We ran vdW-DF-cx on the (101) surface of CuO (space group P42/mmc) (12.6 Å film) and found that its work function φ is 5.54 eV. In experiments on CuO (C2/c), the work function is 5.34 eV (photoelectric threshold of semiconductor, surface possibly not fully clean).
We ran DFT (PBE) on monoclinic Ga₃PAsSb (space group Cm) and found that its minimum atomic pair distance r_min is 2.391 Å.
When Ga substituting for Pb (site 1 of 5) in Zn3Pb5O8 (space group P4mm) (1 in 10) is calculated with PBE0 (remark: doubtful), the total spin moment m_s of the cell is 0.500 μB and the largest single-site spin moment (m_max) is 0.046 μB.
When monoclinic ordered AlSb₀.₄P₀.₄As₀.₂ (space group C2) is calculated with DFT (PBE), the mean atomic volume is 24.7 Å³/atom.
We ran PET-OMAD-S (machine-learned potential) on a neutral Al vacancy (V_{Al}) in cubic MoAl₁₂ (space group Im-3) (26-atom supercell, Mo-rich conditions) and found that its formation energy is 1.26 eV.
When tetragonal hafnium oxide ((001) biaxial strain, ε_∥ = -2%) is calculated with DFT (PBEsol), the unit-cell parameter a is 3.481 Å and the length of lattice vector c is 5.202 Å.
When orthorhombic ordered Zr₀.₂Ti₀.₈N (space group Immm) is calculated with DFT (PBE), the density of electronic states g(E) within roughly 0.2 eV on either side of the Fermi level is 0.433 states/eV per atom.
When the (11-20) surface of FeCo5 (space group P-6m2) (6.1 Å film) is calculated with r2SCAN meta-GGA (remark: doubtful: it includes the strain energy of another functional's geometry), the surface formation energy is 2.31 J m⁻².
We ran r2SCAN meta-GGA on the (1 0 0) surface plane of orthorhombic W₂MoGe₂Si₄ (space group Fmm2) (9.2 Å thin film) and found that its surface formation energy is 2.18 J m⁻².
We ran DFT-LDA on monoclinic ordered In₀.₆₂₅Al₀.₃₇₅Te (space group C2) (remark: doubtful: the gap is so narrow that the bands may be crossed or inverted) and found that its computed bandgap energy is 0.03 eV.
We ran PBE0@PBE on the (0 1 0) surface plane of monoclinic GeSi₂N₄ (space group P2₁/m) (5.9 Å thin film) and found that its computed bandgap energy is 3.72 eV.
When Pb substituting for Ga in Ga3ScAl2N6 (space group P31m) (11.1% Pb) is calculated with DFT (PBE), the computed maximum gap around the Fermi energy is 1.403 eV and the computed HOMO-LUMO gap is 0.000 eV.
We ran DFT (PBE) on PdCuIn4 (space group I422) and found that its mean atomic volume is 20.7 Å³/atom.
When CuSeO4 (space group Cmcm) is calculated with HSE06+D3(BJ), the magnetic moment per atom is 0.17 μ_B/atom.
We ran DFT (PBEsol) on the (1 0 0) surface plane of beta-BaCu₂S₂ (3.9 Å thin film) and found that its ionisation energy is 2.25 eV.
When an isolated sheet of monoclinic TaWSe₄ (space group C2/m) (3 layers thick) is calculated with PBE+D3(BJ), the cleavage energy is 0.63 J m⁻².